Simulation summary

Calculations on tetragonal KAl(CN₂)₂ [I4/mcm] with r2SCAN meta-GGA yield an ω_max(Γ) without LO-TO splitting of 2171 1/cm, a frequency of the most intense Raman mode in the 120–400 cm⁻¹ range of 179 1/cm, a dS/dΩ of the strongest Raman line within 120–400 cm⁻¹ of 158.0 10⁻⁹ per cm and steradian, a Raman efficiency summed over all non-longitudinal modes between 120 and 400 cm⁻¹ of 222.2 10⁻⁹ per cm and steradian and an integrated intensity of the strongest Raman peak between 120 and 400 cm⁻¹ relative to the whole spectrum of 39 %.